Computed values

orthorhombic SnGe$_2$Si$_5$ (Pmm2) / MACE-MPA-0 (machine-learned potential) / softest optical mode frequency at q = 0 (negative if unstable): 69.94 cm^-1